Simulation summary

[PBEsol] HfSnSeS3, sheet (remark: doubtful: it includes the strain energy of another functional's geometry): ΔE_mix vs. isostructural 2D Sn2SeS3 and 2D Hf2SeS3 = 69.75 meV/atom